Task: estimate the PBEsol result for Ti2PtNiGe2 [R3m] (-2% [0001] uniaxial strain).
Answer: energy relative to the unstrained structure 4.679 meV atom⁻¹ and uniaxial stress σ (positive in tension) -4.688 GPa

Q: What does PBEsol give for Ni4GaAl3 [P4/mmm]?
A: The electronic DOS in a window of about ±0.2 eV centered on the Fermi energy is 0.432 states/eV per atom, the shear modulus (VRH average) is 70.93 GPa, the VRH-averaged elastic modulus E is 187.4 GPa, the elastic stiffness c11 is 217.8 GPa, the elastic stiffness c12 is 154.2 GPa and the elastic stiffness c13 is 151.6 GPa.

Task: estimate the r2SCAN result for Cd4SeTe3 [P-4m2].
Answer: lattice parameter along the a axis 4.572 Å, lattice parameter c 12.85 Å, crystallographic density Dx 5.637 g/cc and average nearest-neighbor distance 2.778 Å

Task: estimate the PBEsol result for ZnPd2Cu [Fm-3m] (+0.8% biaxial strain parallel to (110)).
Answer: electronic DOS in a window of about ±0.2 eV centered on the Fermi energy 0.175 states/eV per atom, mean Fermi velocity ⟨vF⟩ 9.472 10⁵ m/s, energy relative to the unstrained structure 1.608 meV atom⁻¹ and average of the two in-plane principal stresses (tension taken as positive) 2.356 GPa